Calculated properties

FePdSc₂ (P4/mmm) by r2SCAN -> average QTAIM atomic volume of Sc 11.1 Å^3, average QTAIM atomic volume of Fe 21.6 Å^3, average QTAIM atomic volume of Pd 24.4 Å^3
IrLaRhY (F4̄3m) by r2SCAN -> average QTAIM atomic volume of La 19.6 Å^3, average QTAIM atomic volume of Y 14.7 Å^3, average QTAIM atomic volume of Rh 23.9 Å^3, average QTAIM atomic volume of Ir 27.7 Å^3
C9H7N3 (P-1) by r2SCAN+rVV10 -> average QTAIM atomic volume of C 10.3 Å^3, average QTAIM atomic volume of H 6.0 Å^3, average QTAIM atomic volume of N 18.1 Å^3
Rb4Np3O10 (I4/mmm) by r2SCAN+U -> average QTAIM atomic volume of Rb 24.1 Å^3, average QTAIM atomic volume of Np 14.9 Å^3, average QTAIM atomic volume of O 15.2 Å^3
MnPtAl (P63/mmc) by r2SCAN -> average QTAIM atomic volume of Mn 11.5 Å^3, average QTAIM atomic volume of Pt 27.0 Å^3, average QTAIM atomic volume of Al 6.2 Å^3
Bi₂RhS₄ (C2/m) by r2SCAN -> average QTAIM atomic volume of Bi 23.4 Å^3, average QTAIM atomic volume of Rh 15.2 Å^3, average QTAIM atomic volume of S 24.0 Å^3
Mg3Au4Ga (P4/mmm) by r2SCAN -> average QTAIM atomic volume of Mg 5.6 Å^3, average QTAIM atomic volume of Au 26.7 Å^3, average QTAIM atomic volume of Ga 14.2 Å^3
AgBr₄Cd (P2/m) by r2SCAN+rVV10 -> average QTAIM atomic volume of Ag 18.0 Å^3, average QTAIM atomic volume of Cd 17.0 Å^3, average QTAIM atomic volume of Br 33.2 Å^3